DFT results

optB88-vdW run on MgSe [P42/mnm], Bi substituting for Se, 1 in 16 finished: net spin moment of the cell = 0.999 μB, largest spin moment on one atom = 0.333 μB
PBEsol run on tetragonal SnMnSr₄O₈ [P4/mmm, tetragonal], substitutional phosphorus impurity at the oxygen site (P_O) (next to 1 Sn), sublattice concentration 1/16 (remark: not the ground state) finished: net spin moment of the cell = 5.754 μB, largest spin moment on one atom = 2.492 μB
WC run on tetragonal lanthanum vanadate (LaVO₄) [I4₁/a, tetragonal], neutral vacancy on the lanthanum sublattice (v_La), 48 atoms per supercell finished: net spin moment of the cell = 2.993 μB, largest spin moment on one atom = 0.552 μB
sX-LDA run on wurtzite CdSe [P63mc], Mo substituting for Cd, 1 in 18 (remark: doubtful) finished: net spin moment of the cell = 3.996 μB, largest spin moment on one atom = 2.601 μB